| compound | space group | functional | result |
|---|---|---|---|
| monoclinic potassium calcium uranium oxide K3Ca2UO6 | C2/m, #12 | r2SCAN+U | rms displacement along one axis at 0 K (K) 0.057 Å; rms displacement along one axis at 0 K (Ca) 0.046 Å; rms displacement along one axis at 0 K (U) 0.026 Å; rms displacement along one axis at 0 K (O) 0.059 Å |
| orthorhombic Na2S2O6·2H2O | Pnma, #62 | r²SCAN | rms displacement along one axis at 0 K (Na) 0.071 Å; rms displacement along one axis at 0 K (H) 0.149 Å; rms displacement along one axis at 0 K (S) 0.049 Å; rms displacement along one axis at 0 K (O) 0.072 Å |
| tetragonal yttrium ruthenium phosphide YRu2P2 | I4/mmm, #139 | r²SCAN | rms displacement along one axis at 0 K (Y) 0.039 Å; rms displacement along one axis at 0 K (Ru) 0.032 Å; rms displacement along one axis at 0 K (P) 0.043 Å |
| tetragonal potassium nickel fluoride K3Ni2F7 | I4/mmm, #139 | r2SCAN+U | rms displacement along one axis at 0 K (K) 0.059 Å; rms displacement along one axis at 0 K (Ni) 0.039 Å; rms displacement along one axis at 0 K (F) 0.066 Å |
| β-tellurium(IV) oxide | - | r2SCAN+rVV10 | rms displacement along one axis at 0 K (Te) 0.036 Å; rms displacement along one axis at 0 K (O) 0.061 Å |
| rhombohedral MnGeSe3 | R-3, #148 | r2SCAN+rVV10 | rms displacement along one axis at 0 K (Mn) 0.048 Å; rms displacement along one axis at 0 K (Ge) 0.043 Å; rms displacement along one axis at 0 K (Se) 0.046 Å |
| Cu3Au-type Mn3Rh | - | r²SCAN | rms displacement along one axis at 0 K (Mn) 0.042 Å; rms displacement along one axis at 0 K (Rh) 0.035 Å |
| Heusler Ni2TiGa | - | r²SCAN | rms displacement along one axis at 0 K (Ni) 0.049 Å; rms displacement along one axis at 0 K (Ti) 0.042 Å; rms displacement along one axis at 0 K (Ga) 0.041 Å |
| Rb2LiAsO4 | Cmc21 | r²SCAN | rms displacement along one axis at 0 K (Rb) 0.052 Å; rms displacement along one axis at 0 K (Li) 0.081 Å; rms displacement along one axis at 0 K (As) 0.040 Å; rms displacement along one axis at 0 K (O) 0.069 Å |
| γ-Nb4N3 | I4/mmm, #139 | r²SCAN | rms displacement along one axis at 0 K (Nb) 0.034 Å; rms displacement along one axis at 0 K (N) 0.051 Å |
| trigonal bismuth tin telluride Bi2Sn2Te5 | P-3m1, #164 | r2SCAN+rVV10 | rms displacement along one axis at 0 K (Bi) 0.039 Å; rms displacement along one axis at 0 K (Sn) 0.046 Å; rms displacement along one axis at 0 K (Te) 0.041 Å |
| cubic barium copper tin oxide Ba4Cu3SnO9 | Pm-3n, #223 | r²SCAN | rms displacement along one axis at 0 K (Ba) 0.035 Å; rms displacement along one axis at 0 K (Cu) 0.039 Å; rms displacement along one axis at 0 K (Sn) 0.029 Å; rms displacement along one axis at 0 K (O) 0.061 Å |
| orthorhombic potassium platinum arsenide K2PtAs2 | Cmcm, #63 | r2SCAN+rVV10 | rms displacement along one axis at 0 K (K) 0.067 Å; rms displacement along one axis at 0 K (Pt) 0.041 Å; rms displacement along one axis at 0 K (As) 0.048 Å |
| orthorhombic rubidium sodium aluminum arsenide Rb2NaAlAs2 | Ibam, #72 | r2SCAN+rVV10 | rms displacement along one axis at 0 K (Rb) 0.055 Å; rms displacement along one axis at 0 K (Na) 0.068 Å; rms displacement along one axis at 0 K (Al) 0.054 Å; rms displacement along one axis at 0 K (As) 0.046 Å |
| rhombohedral lithium erbium selenide LiErSe2 | R-3m, #166 | r²SCAN | rms displacement along one axis at 0 K (Li) 0.118 Å; rms displacement along one axis at 0 K (Er) 0.035 Å; rms displacement along one axis at 0 K (Se) 0.042 Å |
| Mg3NF3 | Pm-3m | r²SCAN | rms displacement along one axis at 0 K (Mg) 0.050 Å; rms displacement along one axis at 0 K (N) 0.050 Å; rms displacement along one axis at 0 K (F) 0.060 Å |